First-principles data

GW (G₀W₀@HSE06) predicts that Cu2ZnSnS4 (CZTS) (Fmm2) has a calculated energy gap of 1.02 eV.
HSE06+D3(BJ) predicts that C12H8N2Te4 (P-1) (+2% biaxial strain in the (001) plane, other dimensions held) has a calculated energy gap of 0.00 eV.
r²SCAN gives Pb4SnSe3Te2 (R3m) (+1.5% (11-20) biaxial strain, out-of-plane dimension fixed) (remark: doubtful: the cells may differ in a second way, such as a distortion that only some of them made, so their differences needn't come from the stated change) a calculated energy gap of 0.75 eV.
PBEsol gives Sn5SiC4 (Cm) (at 16 GPa) a calculated energy gap of 0.00 eV.